Al₃Mg (101̄0) surface in #156
functional: DFT (r2SCAN)
surface energy σ: 0.82 J/m²

Al₂Mg₃CaNa₂S₈ in #1
functional: DFT (r2SCAN)
V/N: 23.7 A^3/atom

platinum digermanide (001) surface in #58
functional: DFT (r2SCAN)
work function: 4.71 eV

sodium cuprate(III) in #63
functional: r²SCAN+U
D_calc: 3.82 g cm⁻³
signed distance to the hull of all other phases (positive above): 12 meV per atom

orthorhombic MgSiN2 in Pna21
functional: DFT (r2SCAN)
enthalpy of formation: -1.37 eV/atom

MoRuP2 in P63/mmc
functional: DFT (r2SCAN)
theoretical bandgap energy: 0.00 eV

K₄CaC₃N₆ in #166
functional: DFT (r2SCAN)
enthalpy of formation: -0.73 eV/atom

Nb₅Ba₂O₉ in #123
functional: r²SCAN+rVV10
theoretical bandgap energy: 0.00 eV